DFT results

## holmium(III) sulfide [R-3]
r²SCAN+rVV10 results
E_compound − E_competing phases: 39 meV atom⁻¹

## Nb6PdSb [Pm-3]
DFT-r2SCAN results
magnetic moment: 0.00 μB/atom

## CsNaH2 [C2/c]
DFT-r2SCAN results
magnetic moment: 0.00 μB/atom

## Ti4Be3Si3 [Amm2]
DFT-r2SCAN results
shear modulus μ: 97 GPa
modulus of elasticity: 237 GPa